{"formula": "nitrogen-vacancy–chlorine complex near the interface of Al₂O₃-capped Al₀.₂₅Ga₀.₇₅N(0001)", "case": "distance from interface 1 1.5 Å, within Al₀.₂₅Ga₀.₇₅N, (0001) Ga-face in contact with Al₂O₃", "xc": "r2SCAN", "remark": "one site in one model; the defect moves or rebonds away from this site; not checked against measurements", "passivation reaction energy relative to Cl₂ molecules, with the Fermi level at Al₀.₂₅Ga₀.₇₅N midgap (negative if exothermic) [eV]": -0.64, "energy of passivation by HCl with release of 1/2 H₂ (exothermic if negative), Fermi level at mid-gap of Al₀.₂₅Ga₀.₇₅N [eV]": 0.33}
{"formula": "aqueous [Sb(C10H13N2O8)]", "case": "roughly square pyramidal, singlet, ligand bound by 2 amine N and 3 carboxyl O, protonated at carboxyl O; ligand, in any protonation state: ethylenediaminetetraacetate", "xc": "ωB97M-V/SMD//B3LYP-D4 with no outer waters", "smallest Wiberg bond index for carboxy O atoms bound to Sb": 0.40, "Sb–O(ligand carboxyl) Wiberg bond order (max.)": 0.43, "lowest Wiberg bond order from Sb to the ligand's amine N": 0.35, "largest Sb–N(amine) Wiberg bond index of the ligand": 0.41}
{"formula": "the reaction Hf(CH3O)(CH3)* → Hf(CH3O)* + CH3* on Hf/N-terminated HfN(100)", "xc": "RPBE//rev-vdW-DF2", "remark": "this method puts whole depositions too far uphill", "energy of reaction with all species adsorbed separately [eV]": 0.78}
{"formula": "amorphous In-Ga-O with In:Ga = 1:5", "case": "O atom (bonded to 2 In and 1 Ga; 3.49 Å from the defect) at interstitial H (charge -1; as a hydroxyl; nearest metals Ga at 2.4 Å, In at 2.6 Å, Ga at 2.7 Å, Ga at 2.9 Å and Ga at 2.9 Å)", "xc": "LAK on r2SCAN geometries", "remark": "such values missed their lab check; a learned potential made the glass; metals trap two of the electrons, and in HSE06 such forms are almost never as stable as charge +1", "¹⁷O QCC (C_Q) [MHz]": 3.57}
{"formula": "OH-terminated α-cristobalite SiO₂(101) with 4.9 OH nm⁻² as single silanols", "case": "reaction O-Ta(NMe2)4* + NH2 → O-Ta(NMe2)3(NMeCH2)* + NH3 (hydrogen abstraction by a radical; following O-H* + Ta(NMe2)5 → O-Ta(NMe2)4* + HNMe2; the grafted Ta is bonded to one O of the surface), lateral cell size 1.63 nm²", "xc": "rev-vdW-DF2//r2SCAN+rVV10", "remark": "not checked against measurements; depends by tenths of an eV on whether the radical is hydrogen-bonded; depends on whether the radical takes a hydrogen bond", "activation energy Ea measured from the adsorbed state [eV]": -0.05, "E(TS) − E(separated reactants) [eV]": -0.28, "reverse activation energy relative to the adsorbed products [eV]": 0.93, "overall kinetic barrier (largest E_later − E_earlier over all pairs of states, counting desorption) [eV]": 0.12}
{"formula": "amorphous In-Ga-Zn-O (In:Ga:Zn = 1:4:1)", "case": "Ga atom (bonded to 4 O; 3.21 Å from the defect) at an O vacancy holding two H (charge +2; as one H on metal and a hydroxyl; the missing O was bonded to 1 In, 1 Ga and 1 Zn; nearest metals Ga at 2.0 Å, In at 2.2 Å, Zn at 2.2 Å, Ga at 3.2 Å and Ga at 3.8 Å)", "xc": "r2SCAN", "remark": "not checked against measurements; a learned potential made the glass; without the cell's charged background, about 0.2 eV higher per unit of positive charge; with the core hole its sign may differ", "initial-state gallium 1s core-electron binding energy minus its mean value in the film without defects [eV]": -0.07, "change in the atom's initial-state Ga 1s binding energy on introducing the defect [eV]": 0.18}
{"formula": "clean m-HfO₂(-111)", "case": "F atom (in F5W; bonded to W, and to Hf of the surface; F-W 2.13 Å, F-surface Hf 2.17 Å) of the adsorbed product of the step WF6 → WF5* + F*, surface coverage 0.76 nm⁻²", "xc": "PBEsol ΔSCF on r2SCAN+rVV10 geometries", "remark": "not checked against measurements; the product may have lower forms", "F 1s core-level shift (CLS) from the line of F bound to W in gas-phase WF₆ [eV]": -2.99}
{"formula": "MoP", "sg": "P-6m2", "case": "WC-type structure, in tension along [0001], other stresses relaxed", "xc": "r2SCAN", "true axial stress σt under 15% tensile strain [GPa]": 36.8}
{"formula": "single adatom of Bi at a step of type A (square microfacet) on Al(111)", "xc": "transition-state theory on RPBE with r2SCAN+rVV10's prefactor", "remark": "the same calculation in r2SCAN+rVV10 missed its lab check on barriers", "hop frequency per pathway for crossing the descending step at 25 °C [s⁻¹]": 450000, "hop frequency per pathway for crossing the descending step at 100 °C [s⁻¹]": 9.2e+06, "hop frequency per pathway for crossing the descending step at 250 °C [s⁻¹]": 2.8e+08, "hop frequency per pathway for crossing the descending step at 400 °C [s⁻¹]": 1.9e+09}
{"formula": "hexafluorobutadiene adsorbed on a free monolayer of WS2", "case": "not dissociated, surface concentration 0.72E14 cm-2", "xc": "rev-vdW-DF2//r2SCAN+rVV10", "remark": "not checked against measurements", "energy of adsorption, negative when adsorption is favorable [eV]": -0.37}
{"formula": "bare GaN(10-10) surface", "case": "Cl atom (bonded to Cl, and to Ga of the surface) of intact adsorbed Cl2, surface coverage 1.01 nm⁻²", "xc": "r2SCAN+rVV10", "remark": "at best metastable, as a reacted form is lower", "r(Cl-Cl) [Å]": 2.21, "distance from adsorbate Cl to the bonded surface Ga atom [Å]": 2.34, "vertical offset Δz from the highest non-H atom of the pre-adsorption surface [Å]": 2.0}
{"formula": "gas-phase ZrF₄ + SiH₂Cl₂ silylation product complex before separation into Zr(SiHCl₂)F₃ and HF", "case": "multiplicity = 1", "xc": "ωB97M-V//ωB97X-D3(BJ)", "remark": "not checked against measurements", "ΔH(298 K) relative to separated reactants [kJ mol⁻¹]": 160.2}